Compound & Space group & System & Functional & Remark & Result & observed \\
\hline
rocksalt lithium chloride & - & under an applied pressure of 12 GPa & r2SCAN & - & hole effective mass (harmonic mean over directions) 1.079 m₀; m.p. 2061 K & LiCl (α, Fm-3m) at ambient pressure: melting point 883 K \\
Li$_6$CoO$_4$ & P4$_2$/nmc, tetragonal & - & LDA+U & - & hole effective mass (harmonic mean over directions) 2.941 m₀; highest spin moment of any atom 2.525 μ_B & - \\
hafnium germanate & P$\bar{4}$m2, tetragonal & under an applied pressure of 8 GPa & PBE & doubtful & hole effective mass (harmonic mean over directions) 1.613 m₀ & - \\
SiGeP$_2$O & P2$_1$, monoclinic & +1.5% (010) biaxial strain & r2SCAN & - & hole effective mass (harmonic mean over directions) 0.857 m₀; strain energy per atom 2.914 meV atom⁻¹; average in-plane normal stress (+ tensile, − compressive) 1.743 GPa & - \\
chalcopyrite MgSiN2 & I-42d & -0.5% uniaxial strain along [001] & SCAN & doubtful: the differences between the cells may be largely numerical noise or rounding & hole effective mass (harmonic mean over directions) 1.443 m₀ & - \\
LaYSc2O6 & Cm & - & r2SCAN & - & hole effective mass (harmonic mean over directions) 2.263 m₀ & - \\
MgCdZnO$_3$ & P3m1, trigonal & +2% (11$\bar{2}$0) biaxial strain & LDA & - & hole effective mass (harmonic mean over directions) 1.122 m₀; strain energy per atom 7.513 meV atom⁻¹; average in-plane normal stress (+ tensile, − compressive) 5.507 GPa & - \\
Hf2ZrS6 & R-3 & +2.25% biaxial strain in the (0001) plane & PBE & - & hole effective mass (harmonic mean over directions) 0.696 m₀ & - \\
ordered LiGa$_{0.5}$Al$_{0.5}$O$_2$ & C2/m, monoclinic & -3% (010) biaxial strain & PBE & - & hole effective mass (harmonic mean over directions) 1.633 m₀ & - \\
ordered Ga$_{0.25}$Al$_{0.75}$N & Cm, monoclinic & -0.75% (001) biaxial strain & LDA & - & hole effective mass (harmonic mean over directions) 0.689 m₀; strain energy per atom 1.464 meV atom⁻¹; average in-plane normal stress (+ tensile, − compressive) -3.056 GPa & - \\
ordered Sc$_{0.5}$In$_{0.5}$N & P4/mmm, tetragonal & - & PBE & doubtful & hole effective mass (harmonic mean over directions) 0.533 m₀ & - \\
Hf3ZrSe8 & C2/m & -1% biaxial strain in the (100) plane & PBE & - & hole effective mass (harmonic mean over directions) 0.242 m₀ & - \\
quartz-type gallium phosphate & - & +2.4% (0001) biaxial strain & PBE & doubtful & hole effective mass (harmonic mean over directions) 5.162 m₀ & - \\
CdPb3O4 & P4mm & on the lattice of CdSn3O4 & PBE+D3 & - & hole effective mass (harmonic mean over directions) 1.034 m₀ & - \\
BaPbHf$_2$O$_6$ & P4/mmm, tetragonal & strained +5.4% in shear between [100] and [001] & PBEsol & doubtful & hole effective mass (harmonic mean over directions) 1.478 m₀ & - \\
yttrium scandate & P3m1, trigonal & - & r2SCAN & - & hole effective mass (harmonic mean over directions) 0.951 m₀ & - \\